With r2SCAN+rVV10, we obtain for Cl6 Ge1 Mg1 Rb2 (space group R-3, No. 148) a lowest optical vibration at Γ of -6 cm⁻¹ and a highest vibration at Γ, with the longitudinal shift of 320 cm⁻¹.
Calculations on RbHf$_2$AsS$_3$ (space group Pm) with PBE yield a calculated least direct gap of 0.33 eV.
With r2SCAN, we obtain for Ta$_3$VN$_6$ (space group Cmm2) a density of 11.37 g/cm³, an energy above competing phases of 170 meV/atom, a cohesive energy of 6.85 eV/atom and a states at Fermi level of 0.02 per eV per atom.
Calculations on TaMoTc$_2$ (space group Fm$\bar{3}$m) with phonons alone in r2SCAN, at 300 K yield a mean free path of electrons at 300 K of 4.6 nm.